Simulation summary

YCoIn5 in P4/mmm, #123, neutral indium on the yttrium site, cell size N_atoms = 28 by r2SCAN => density of electronic states g(E) within roughly 0.4 eV on either side of the Fermi level 0.444 states/eV per atom
LaPd3In2 in P63/mmc, #194, neutral native lanthanum interstitial, cell size N_atoms = 36 by r2SCAN => density of electronic states g(E) within roughly 0.4 eV on either side of the Fermi level 0.481 states/eV per atom
VNiGa in I4mm, (110) surface, 7.5 Å film by vdW-DF3-opt1 => work function φ 4.62 eV
MgPt2In in I4/mmm, #139 by OFR2 => density of electronic states g(E) within roughly 0.2 eV on either side of the Fermi level 0.267 states/eV per atom, mean magnitude of the group velocity on the Fermi surface 9.412 10⁵ m/s